Q: What does r2SCAN meta-GGA give for LuNi5 (P6/mmm, No. 191)?
A: The elastic constant (C11) is 277 GPa, the elastic constant (C12) is 123 GPa, the elastic constant (C13) is 104 GPa, the elastic constant (C33) is 341 GPa and the elastic constant (C44) is 78.6 GPa.

Task: estimate the r2SCAN meta-GGA result for DyMoO4Cl (C2/m).
Answer: elastic constant (C46) 4.2 GPa